Simulation summary

MACE-MPA-0 (machine-learned potential) gives MoNb5N6 [P-6m2] an average volume per atom of 10.8 Å^3/atom. HSEsol gives HfRu4Zn2Ge [P4/mmm] a calculated E_gap of 0.00 eV. PBEsol gives Al3GaN3P [Cm] an average volume per atom of 12.8 Å^3/atom. r²SCAN predicts that zinc mercury sulfide (Zn4HgS5) [R3m] (remark: doubtful) has a lattice thermal conductivity at 300 K, averaged over x, y and z of 2.986 W/m-K, a c-axis lattice thermal conductivity at 300 K of 0.911 W/m-K and a κl,avg (300 K, no isotope scattering) of 3.111 W/m-K. r²SCAN gives B4 MgSe a lattice thermal conductivity at 300 K, averaged over x, y and z of 25.11 W/m-K, a lattice thermal conductivity perpendicular to the c axis at 300 K of 23.99 W/m-K, a c-axis lattice thermal conductivity at 300 K of 27.34 W/m-K and a κl,avg (300 K, no isotope scattering) of 27.80 W/m-K. r²SCAN gives MgPb2S2Se [I4/mmm] (remark: without LO-TO splitting) a highest Γ-point phonon frequency of 283 cm⁻¹. r2SCAN+SOC gives tantalum niobium hafnium nitride (Ta2NbHfN4) [Pmm2] an average volume per atom of 11.0 Å^3/atom. rMS-RPBEl gives ZnSiN2 [R-3m] (-0.5% axial strain in the [11-20] direction) an average volume per atom of 8.7 Å^3/atom.